Computed values

[DFT-LDA] tetragonal Rh4NiIn5 (P4/mmm, #123): computed band gap = 0.0 eV
[r2SCAN meta-GGA] Heusler MgNi2In, (110) surface, d_slab = 6.5 Å: surface energy = 1.3 J/m²
[PET-MAD-S 1.6 (machine-learned potential)] monoclinic In2GaP3 (P21, #4), Ga-site Zn (ZnGa), site fraction 1/4: substitution energy = 0.6 eV
[r²SCAN+rVV10] Ca3Ni2Ga3 (C2/m), (010) surface, 10.2 Å film (remark: doubtful): density of states within about 0.2 eV of the Fermi level = 0.483 states/eV per atom